Simulation summary

formula  space group  functional  enthalpy of formation [eV atom⁻¹]
SnV6O12  P-1, no. 2  r²SCAN+U  -2.38
K3PaO4  Cmmm, no. 65  HSE06  -2.53